Simulation summary

| Formula | Symmetry | Method | Remark | Formation energy from the elements [eV atom⁻¹] |
|---|---|---|---|---|
| MgNi3S4 | P-43m | PBEsol | - | -0.4 |
| langasite-type Ca$_3$Ga$_3$NbO$_{14}$Si$_2$ | - | PBEsol | - | -2.7 |
| AuIrMnPt | Pmmm | r²SCAN | - | -0.2 |
| half-Heusler AuPbSc | - | PBEsol | - | -0.6 |
| Mo$_2$Si$_4$TaV | Pmm2 | r²SCAN | - | -0.2 |
| HfMoRhZr | P4mm | LDA | doubtful: it includes the strain energy of another functional's geometry | -0.5 |
| C$_4$Si$_3$Ti | P3m1 | AM05 | doubtful: it includes the strain energy of another functional's geometry | -0.1 |
| Cu$_2$InSn$_3$ | P$\bar{6}$m2 | r2SCAN+SOC | - | 0.2 |
| Ba$_2$O$_3$Zn | Pnma | HSE06 | - | -2.2 |
| O$_4$WZr | Cmmm | WC | doubtful: it includes the strain energy of another functional's geometry | -2.5 |
| HfPd$_4$Zr | F$\bar{4}$3m | MACE-MPA-0 (machine-learned potential) | - | -0.5 |
| AuSnZr$_6$ | Pm$\bar{3}$ | optB88-vdW | doubtful: it includes the strain energy of another functional's geometry | -0.4 |
| Au$_2$Zn$_3$ | R$\bar{3}$m | HSE06 | - | -0.2 |
| CaTe$_3$Y$_2$ | P$\bar{3}$m1 | SevenNet-l3i5 (machine-learned potential) | - | -1.4 |
| Al$_5$Sb$_3$Te$_3$ | Pmm2 | AM05 | doubtful: it includes the strain energy of another functional's geometry | -0.2 |
| As$_2$CdP$_2$Sn$_2$Zn | C2 | rSCAN | doubtful: it includes the strain energy of another functional's geometry | -0.2 |
| NNb$_3$Pt | Pmmm | MACE-MPA-0 (machine-learned potential) | - | -0.7 |
| F$_6$GaKSn | P312 | LAK | doubtful: it includes the strain energy of another functional's geometry | -2.8 |
| KRb3Sr4Bi4 | I4mm | r2SCAN+SOC | - | -0.8 |
| Cr$_2$Ge$_3$Sn | Amm2 | optB88-vdW | - | 0.2 |
| As$_3$Ga$_4$InP$_2$ | R3m | PBEsol | - | -0.3 |
| Sc4Y3N7 | Immm | PET-OMat-S+D3(BJ) (machine-learned potential) | - | -2.0 |
| As$_3$BiGa$_4$ | P$\bar{4}$3m | PET-OMAD-S (machine-learned potential) | - | -0.2 |
| BeCd$_3$Se$_4$ | R3m | PET-OMat-S (machine-learned potential) | - | -0.6 |